DFT results

reaction Ru(cyclo[C(CH(CH3)2)CHCHC(CH2)CHCH])(tmm)* → Ru(tmm)* + cyclo[C(CH(CH3)2)CHCHC(CH2)CHCH]* on Ru(0001), tmm: trimethylenemethane
functional: rev-vdW-DF2
remark: close to its periodic image, so may depend on the cell's size; the barrier may be too low, as DFT didn't follow the whole path
dTS(Ru-C), breaking bond: 3.27 Å
magnitude of the imaginary vibrational wavenumber at the saddle point, slab kept rigid: 53 1/cm
transition-state net Bader charge of the adsorbate: -0.89 e
ZPVE correction to the forward barrier height: 0.11 eV